## orthorhombic Al4Pt2Ca [Pnma]
r2SCAN meta-GGA results
plasma frequency: 4.21 eV
rms Fermi velocity: 5.89 ×10⁵ m/s
resistivity times mean free path: 17.3 ×10⁻¹⁶ Ω m²
lowest plasma frequency: 2.14 eV
highest plasma frequency: 6.12 eV
resistivity times mean free path along best axis: 8.81 ×10⁻¹⁶ Ω m²

## trigonal Ba3N2 (tribarium dinitride) [P-3m1]
r2SCAN+rVV10 results
plasma frequency: 1.38 eV
rms Fermi velocity: 1.98 ×10⁵ m/s
resistivity times mean free path: 59.9 ×10⁻¹⁶ Ω m²
lowest plasma frequency: 0.48 eV
highest plasma frequency: 1.65 eV
resistivity times mean free path along best axis: 42.5 ×10⁻¹⁶ Ω m²

## monoclinic MnCr2V8 [C2/m]
r2SCAN meta-GGA results
plasma frequency: 4.86 eV
rms Fermi velocity: 3.65 ×10⁵ m/s
resistivity times mean free path: 8.79 ×10⁻¹⁶ Ω m²
lowest plasma frequency: 4.51 eV
highest plasma frequency: 5.07 eV
resistivity times mean free path along best axis: 8.07 ×10⁻¹⁶ Ω m²

## orthorhombic Ga4NiLu [Cmcm]
r2SCAN meta-GGA results
plasma frequency: 4.88 eV
rms Fermi velocity: 7.19 ×10⁵ m/s
resistivity times mean free path: 16.0 ×10⁻¹⁶ Ω m²
lowest plasma frequency: 3.62 eV
highest plasma frequency: 5.80 eV
resistivity times mean free path along best axis: 12.0 ×10⁻¹⁶ Ω m²